We ran LC-ωPBE-D3(BJ)/SMD//B3LYP-D4 on the aqueous cleavage of the Si-N bond of Si(NH2)2F-NHSiH3 (a cluster model of silicon nitride) by HF2⁻ (3 further explicit waters, etchant at 1 mol/L, associative path) (remark: this method missed its lab check) and found that its free energy of the pre-reaction complex with respect to the isolated reactants at 25 °C is 26.2 kJ/mol, its free energy of the Si–F bond-forming transition state TS1 relative to the isolated reactants at 25 °C is 40.9 kJ/mol, its ΔG of the first intermediate (adduct) vs. separated reactants at 25 °C is -32.2 kJ/mol, its Gibbs energy at 25 °C of the second transition state, where the silicon–fluorine bond forms, referenced to infinitely separated reactants is 20.3 kJ/mol, its free energy of intermediate 2 (an adduct) with respect to the isolated reactants at 25 °C is -7.5 kJ/mol and its Gibbs free energy of TS3 (H transfer) relative to the separated reactants at 25 °C is 7.4 kJ/mol.
We ran r2SCAN ΔSCF on an O atom (neighbours Ga at 1.90 Å (which has 4 O), In at 2.10 Å (4 O), In at 2.11 Å (4 O); 2.5 Å from the defect) at an O vacancy holding one H (charge +1; as H on metal; the missing O was bonded to 2 In and 1 Ga; nearest metals Ga at 1.9 Å, In at 2.1 Å, In at 2.5 Å, Ga at 3.3 Å and In at 3.7 Å) in amorphous InGaZnO4 of low density (4.75 g/cm³) (remark: not checked against measurements; a learned potential made the glass; without the cell's charged background, about 0.2 eV higher per unit of positive charge) and found that its ΔEB(O 1s) with respect to the pristine-film O average is 0.57 eV.
When the Si-terminated Mo3Si(110) slab with Ag substituted at one Si site 3.2 Å below the surface is calculated with rev-vdW-DF2, the perpendicular height of silver measured from the outermost atoms of the clean surface is -3.21 angstrom, the off-site relaxation distance of silver is 0.03 angstrom, the r(Ag–nearest Mo) is 2.70 angstrom, the partial charge on Ag from Bader analysis is -0.68 e and the largest atomic displacement in the host lattice is 0.09 angstrom.
We ran r2SCAN on manganese on a molybdenum site at a coherent twin boundary (CTB) on (112) in Mo (space group Im-3m, no. 229) and found that its QTAIM charge of Mn in the site adjacent to the fault plane is 0.23 e, its nearest-neighbour distance of Mn at the site closest to the fault plane is 2.749 angstrom, its QTAIM charge of Mn at a site remote from the fault is 0.26 e, its nearest-neighbor distance of Mn far from the fault is 2.743 angstrom and its relaxation volume at a bulk-like site far from the fault plane is -1.7 Å^3.
We ran one-shot HSE06 on r2SCAN+rVV10 orbitals and geometries on a free-standing (110) film of 8 cation layers cut from cubic (fluorite, Fm-3m) CeO2 (with 2 × (O replaced by 2 F) on each face per 42 Å² cell) (remark: not checked against measurements) and found that its γ_surf (mean of both faces, relative to the crystal and free HF and H2O at 0 K) is -0.39 J m-2, its energy relative to the bulk cubic (fluorite, Fm-3m) phase and free HF and H2O at 0 K is -127.2 meV per cation, its E_sub per substitution of 2 F for one O on the pristine slab, using HF and producing H2O (negative when energetically favoured) is -2.020 eV and its IE shift vs. bare film (from bulk Ev, avg. of both faces) is 3.94 eV.
When substitutional F on the O site at the 180° (11-20) domain wall of LiNbO3 (R3c) (Y wall, defect charge +1 e, site (0.25, 0.625, 0.875) of the paraelectric rhombohedral parent cell, A_wall = 82 Å² per defect) is calculated with PBEsol on r2SCAN+rVV10 geometries (remark: not checked against measurements; uncorrected for its images' field, which can attract the wall), the Ea for the wall step through the defect, easier direction is 0.080 eV, the ΔE‡ of the domain-wall step through the defect, harder direction is 0.198 eV, the maximum cumulative energy rise as the domain wall passes the defect, easier direction is 0.217 eV and the ΔE_barrier for the DW to pass the defect, overall, harder direction is 0.233 eV.
We ran r2SCAN+rVV10 on polar orthorhombic (Pca21) ZrO2 with Gd on 12.5% of the cation sites and F on 6.25% of the anion sites (stress-free, one quasi-random Zr28Gd4O60F4 cell) (remark: not checked against measurements) and found that its a-axis length is 5.308 angstrom, its unit-cell parameter b is 5.111 angstrom and its c-axis lattice constant is 5.150 angstrom.
We ran RPBE on rescaled r2SCAN geometries on a freestanding [110]-oriented nanowire, 0.48 nm in diameter, of RuSi (space group Pm-3m, no. 221) (6 atoms/cell, cell formula Ru3Si3) (remark: not checked against measurements) and found that its energy per atom relative to the bulk crystal at 0 K is 1.375 eV/atom and its (E − E_bulk)/A at 0 K (A the nominal surface area) is 2.08 J m-2.
When the reaction O-H* + HfCp2Me2 → O-Hf(C5H5)2Me* + CH4 (HfCp2Me2 = bis(cyclopentadienyl)dimethylhafnium) at a full inhibitor layer of acetylacetone (enol) (bound by Hacac + OH* → C5H7O2* + H2O; 3.3 per nm²) on a-HfO2 (6.7 OH/nm²) (1.19 nm² supercell) is calculated with r2SCAN+rVV10 (remark: not checked against measurements; a surface atom is drawn up, over an unknown barrier; one patch of a glass that a learned potential made), the reaction energy from the separated reactants to the separated products is -0.16 eV.
We ran dielectric-dependent r2SCAN hybrid on r2SCAN geometries on a Si vacancy in the core of the 90° partial dislocation of Shockley type in Si (space group Fd-3m, no. 227) (Burgers vector 1/6⟨112⟩, line along ⟨110⟩, glide plane (111), core structure: glide set, with the double-period reconstruction, one defect per 15.4 Å of line) (remark: the same calculation in r2SCAN missed its lab check) and found that its binding energy to the dislocation in charge state 0 (positive = attractive) is 2.12 eV.
When interstitially dissolved O at the [1-10] symmetric tilt Σ3 (111) grain boundary in CsCl-type RuAl (one impurity atom per 0.62 nm²) is calculated with RPBE (remark: not checked against measurements; the fracture surfaces are metastable), the Rice-Wang strengthening energy per solute atom (positive = strengthening, negative = embrittling), solute left at its as-cleaved site is -1.43 eV.
We ran PBEsol on r2SCAN+rVV10 geometries on an MFM capacitor at 0 V (ferroelectric: tetragonal P4mm KNbO3 (001), both electrodes: Pd (001)) (abrupt interfaces, fcc Pd strained to match a single-domain film of 16 cation planes, NbO2-terminated below and KO-terminated above, Pup state formed spontaneously from P_down) (remark: not checked against measurements; carriers spilled into the film in r2SCAN+rVV10, so barriers and fields reflect a pinned band edge, not the interface) and found that its out-of-plane electric field in the film (negative when opposite to the polarization) is 1.5 MV/cm.